First-principles data

[transition-state theory on RPBE with r2SCAN+rVV10's prefactor] Fe adatom on W(100) (remark: the same calculation in r2SCAN+rVV10 missed its lab check on barriers; the prefactor is assumed, and may be tenfold off): rate per path of exchange with a surface atom (25 °C) = 1.8e-16 s⁻¹, rate per path of exchange with a surface atom (100 °C) = 9.3e-11 s⁻¹, rate per path of exchange with a surface atom (250 °C) = 0.00030 s⁻¹, rate per path of exchange with a surface atom (400 °C) = 1.2 s⁻¹
[transition-state theory on PBEsol] isolated Co adatom on the single-layer Cu0.75Co0.25/Cu(111) surface alloy (remark: not checked against measurements; the added element's arrangement is assumed; the prefactor is assumed, and may be tenfold off): rate per path of exchange with a surface atom (25 °C) = 1.1e-11 s⁻¹, rate per path of exchange with a surface atom (100 °C) = 5.2e-07 s⁻¹, rate per path of exchange with a surface atom (250 °C) = 0.11 s⁻¹, rate per path of exchange with a surface atom (400 °C) = 100 s⁻¹